DFT results

1. Mn₃MoHf₂ in R3̄m: optB86b-vdW net spin moment 0.4 μB per atom
2. MnGe₂SeTe₂ in Immm: optB88-vdW (remark: not the ground state) net spin moment 0.8 μB per atom
3. CuFe3PtNi in Pmm2, at 2.5 GPa: GAM net spin moment 1.6 μB per atom
4. MnCu₂GeS₂Te₂ in C2: PBEsol net spin moment 0.6 μB per atom